First-principles data

r²SCAN+D3(BJ) gives OsRuK2O2Cl8 [P-1] a D_calc of 3.684 g cm⁻³, a nearest-neighbor distance averaged over all atoms of 2.306 angstrom, an a of 6.331 angstrom, a lattice parameter b of 7.425 angstrom, a cell parameter along the c axis of 8.050 angstrom and a mean Os–neighbor distance (2 nearest neighbors) of 1.794 angstrom.
GGA-PBEsol predicts that the (001) facet of PtTa [Cmcm] (13.4 Å thick film) has a surface energy γ of 2.61 J m-2.